{"formula": "TiSeTe", "case": "ultrathin sheet", "xc": "r2SCAN meta-GGA", "avg. NN distance rNN [angstrom]": 2.624, "thickness d from the bottommost to the topmost atom [angstrom]": 3.205, "unit-cell edge length a [angstrom]": 3.680, "average nearest-neighbor distance at the 6-coordinate Ti site [angstrom]": 2.667}
{"formula": "monoclinic YGa₂BN₄", "sg": "Pm", "case": "on the lattice of ScGa2BN4", "xc": "DFT (PBE)", "avg. NN distance rNN [angstrom]": 1.783, "average nearest-neighbor distance at the 4-coordinate Y site [angstrom]": 2.183}
{"formula": "trigonal GeSb₄Te₇", "case": "+2.25% shear strain between [11-20] and [0001]", "xc": "rev-vdW-DF2", "avg. NN distance rNN [angstrom]": 3.021, "shortest center-to-vertex distance in the Sb coordination polyhedron [angstrom]": 3.013, "largest Sb–ligand distance in the first coordination shell [angstrom]": 3.200}
{"formula": "ordered W₀.₅Mo₀.₅STe", "case": "ultrathin sheet, +4.8% biaxial strain in its plane", "xc": "r2SCAN meta-GGA", "avg. NN distance rNN [angstrom]": 2.533, "thickness d from the bottommost to the topmost atom [angstrom]": 3.513, "shortest center-to-vertex distance in the W coordination polyhedron [angstrom]": 2.404, "largest W–ligand distance in the first coordination shell [angstrom]": 2.404}
{"formula": "monoclinic ordered CdS₀.₅Se₀.₅", "sg": "Cm", "case": "+3% shear strain between [100] and [010]", "xc": "r2SCAN meta-GGA", "avg. NN distance rNN [angstrom]": 2.584, "shortest center-to-vertex distance in the S coordination polyhedron [angstrom]": 2.553, "largest S–ligand distance in the first coordination shell [angstrom]": 2.581}
{"formula": "WNbCN", "sg": "I-4m2", "case": "on the lattice of WCrCN", "xc": "DFT (PBEsol)", "avg. NN distance rNN [angstrom]": 2.102, "average nearest-neighbor distance at the 6-coordinate Nb site [angstrom]": 2.114}
{"formula": "orthorhombic Ba₂InSbSe₅", "sg": "Cmc2₁", "case": "+2.25% uniaxial strain along [001], other dimensions held", "xc": "DFT (PBEsol)", "avg. NN distance rNN [angstrom]": 2.782, "shortest center-to-vertex distance in the In coordination polyhedron [angstrom]": 2.562, "largest In–ligand distance in the first coordination shell [angstrom]": 2.669}
{"formula": "tetragonal thallium aluminum selenide TlAlSe₂", "sg": "I4/mcm", "case": "on the lattice of TlGaSe2", "xc": "DFT-LDA", "avg. NN distance rNN [angstrom]": 2.595, "average nearest-neighbor distance at the 4-coordinate Al site [angstrom]": 2.408}
{"formula": "θ-TaN", "sg": "P6̄m2", "case": "+2.4% biaxial strain in the (0001) plane, other dimensions held", "xc": "DFT (PBEsol)", "avg. NN distance rNN [angstrom]": 2.247, "shortest center-to-vertex distance in the Ta coordination polyhedron [angstrom]": 2.247, "largest Ta–ligand distance in the first coordination shell [angstrom]": 2.247}
{"formula": "MoWTe4", "sg": "C2/m", "case": "-1.5% uniaxial strain along [010], other dimensions held", "xc": "rVV10", "avg. NN distance rNN [angstrom]": 2.758, "shortest center-to-vertex distance in the Mo coordination polyhedron [angstrom]": 2.756, "largest Mo–ligand distance in the first coordination shell [angstrom]": 2.769}
{"formula": "monoclinic WO3", "sg": "P21/c", "case": "+2.4% shear strain between [010] and [100]", "xc": "DFT (PBEsol)", "remark": "doubtful: the cells may differ in a second way, such as a distortion that only some of them made, so their differences needn't come from the stated change", "avg. NN distance rNN [angstrom]": 1.810, "shortest center-to-vertex distance in the W coordination polyhedron [angstrom]": 1.789, "largest W–ligand distance in the first coordination shell [angstrom]": 2.096}
{"formula": "orthorhombic ordered Ge₀.₃₇₅Si₀.₆₂₅", "sg": "Cmm2", "case": "+1.6% uniaxial strain along [010], other dimensions held", "xc": "r2SCAN meta-GGA", "avg. NN distance rNN [angstrom]": 2.386, "shortest center-to-vertex distance in the Si coordination polyhedron [angstrom]": 2.370, "largest Si–ligand distance in the first coordination shell [angstrom]": 2.417}
{"formula": "Al4Te2SeS", "sg": "P3m1", "case": "+2% uniaxial strain along [1-100], other dimensions held", "xc": "PBE+D3(BJ)", "avg. NN distance rNN [angstrom]": 2.524, "shortest center-to-vertex distance in the Se coordination polyhedron [angstrom]": 2.496, "largest Se–ligand distance in the first coordination shell [angstrom]": 2.510}
{"formula": "AuCuSn8", "sg": "C222", "case": "+1.6% uniaxial strain along [010], other dimensions held", "xc": "DFT (PBE)", "avg. NN distance rNN [angstrom]": 2.834, "shortest center-to-vertex distance in the Sn coordination polyhedron [angstrom]": 2.822, "largest Sn–ligand distance in the first coordination shell [angstrom]": 3.166}
{"formula": "rhombohedral magnesium zinc tin oxide MgZn₃SnO₆", "sg": "R3m", "case": "+1% uniaxial strain along [1-100], other dimensions held", "xc": "DFT (PBE)", "avg. NN distance rNN [angstrom]": 2.031, "shortest center-to-vertex distance in the Zn coordination polyhedron [angstrom]": 2.018, "largest Zn–ligand distance in the first coordination shell [angstrom]": 2.286}
{"formula": "orthorhombic Fe-Co-Pd compound Fe₂CoPd", "sg": "Imm2", "case": "on the lattice of Fe2CoNi", "xc": "DFT (PBE)", "avg. NN distance rNN [angstrom]": 2.470, "average nearest-neighbor distance at the 12-coordinate Pd site [angstrom]": 2.526}
{"formula": "HfNiGeSi", "sg": "Pm", "case": "on the lattice of TiNiGeSi", "xc": "DFT (PBEsol)", "avg. NN distance rNN [angstrom]": 2.396, "average nearest-neighbor distance at the 12-coordinate Hf site [angstrom]": 2.815}
{"formula": "trigonal Bi₅SbSe₆", "sg": "P3m1", "case": "on the lattice of Bi5SbTe6", "xc": "PBE+D3(BJ)", "avg. NN distance rNN [angstrom]": 2.967, "mean distance between the Se site and its first-shell neighbors [angstrom]": 3.013}
{"formula": "orthorhombic V₇WCN₅", "sg": "Amm2", "case": "+3.6% shear strain between [100] and [010]", "xc": "r2SCAN meta-GGA", "avg. NN distance rNN [angstrom]": 1.990, "shortest center-to-vertex distance in the C coordination polyhedron [angstrom]": 1.877, "largest C–ligand distance in the first coordination shell [angstrom]": 2.086}
{"formula": "C", "case": "ultrathin sheet, +1.2% biaxial strain in its plane", "xc": "DFT (PBEsol)", "avg. NN distance rNN [angstrom]": 1.438, "thickness d from the bottommost to the topmost atom [angstrom]": 0.000, "shortest center-to-vertex distance in the C coordination polyhedron [angstrom]": 1.438, "largest C–ligand distance in the first coordination shell [angstrom]": 1.438}
{"formula": "LaNi2B2C", "sg": "I4/mmm", "case": "on the lattice of LuNi2B2C", "xc": "DFT (PBEsol)", "avg. NN distance rNN [angstrom]": 1.837, "average nearest-neighbor distance at the 4-coordinate La site [angstrom]": 2.426}
{"formula": "TiRu", "sg": "Pm-3m", "case": "on the lattice of ZrRu", "xc": "DFT (PBE)", "avg. NN distance rNN [angstrom]": 2.832, "average nearest-neighbor distance at the 8-coordinate Ti site [angstrom]": 2.832}
{"formula": "molybdenum rhenium telluride MoReTe₄", "case": "ultrathin sheet", "xc": "DFT-LDA", "avg. NN distance rNN [angstrom]": 2.673, "thickness d from the bottommost to the topmost atom [angstrom]": 4.018, "unit-cell edge length a [angstrom]": 3.343, "lattice parameter b [angstrom]": 6.140, "average nearest-neighbor distance at the 3-coordinate Te site [angstrom]": 2.713}
{"formula": "trigonal GeBi₂Sb₂Te₇", "sg": "P3̄m1", "case": "+3% biaxial strain in the (0001) plane, other dimensions held", "xc": "rev-vdW-DF2", "avg. NN distance rNN [angstrom]": 3.101, "shortest center-to-vertex distance in the Ge coordination polyhedron [angstrom]": 3.072, "largest Ge–ligand distance in the first coordination shell [angstrom]": 3.072}